Simulation summary

We ran PBE+rVV10L on 1T-TiSe2 (P-3m1) and found that its DOS within ~0.2 eV of EF is 0.310 states/eV per atom and its average vF is 3.868 10⁵ m/s.